Calculated properties

## TiNi5Cu2 (I4/mmm), (100) surface, 5.4 Å film
HSE06 results
vacuum work function: 4.66 eV